First-principles data

| Compound | Symmetry | Case | Theory | Remark | Result |
|---|---|---|---|---|---|
| monoclinic barium bismuthate | C2/m | -1.5% biaxial strain in the (001) plane | r2SCAN | - | longest Ba bond length in the first coordination shell 2.812 angstrom; ε_zz (z normal to the (001) plane) 1.425 % |
| orthorhombic BaGa2B2O7 | Cmcm | -3% biaxial strain in the (001) plane | HSE06 | - | longest Ba bond length in the first coordination shell 2.693 angstrom; ε_zz (z normal to the (001) plane) 2.305 % |
| Ba2TlPCl2 | P-6m2 | +4.5% biaxial strain in the (0001) plane | r2SCAN | doubtful | longest Ba bond length in the first coordination shell 3.551 angstrom |
| monoclinic ordered Ba0.25Sr0.75PtTe | C2/m | +1% uniaxial strain along [010] | r2SCAN | - | longest Ba bond length in the first coordination shell 3.539 angstrom; mean ε_trans -0.351 % |
| BaNb2O6 | Pmma | +2.4% biaxial strain in the (001) plane | r2SCAN | - | longest Ba bond length in the first coordination shell 2.897 angstrom; ε_zz (z normal to the (001) plane) -1.682 % |
| orthorhombic BaTl2O4 | Cmcm | +1% uniaxial strain along [001] | r2SCAN | - | longest Ba bond length in the first coordination shell 3.018 angstrom; mean ε_trans -0.398 % |
| orthorhombic BaCuO2 (barium cuprate) | Cmmm | +0.8% uniaxial strain along [010] | r2SCAN | - | longest Ba bond length in the first coordination shell 2.885 angstrom; mean ε_trans -0.190 % |
| orthorhombic Ba3Ti2O7 | Imm2 | -2% biaxial strain in the (010) plane | r2SCAN | - | longest Ba bond length in the first coordination shell 2.843 angstrom; ε_zz (z normal to the (010) plane) 1.508 % |
| orthorhombic ordered Ba0.5Ca0.5RuO3 | Pmn21 | at 5 GPa | r2SCAN | - | longest Ba bond length in the first coordination shell 2.999 angstrom; volume strain ε_V -2.500 % |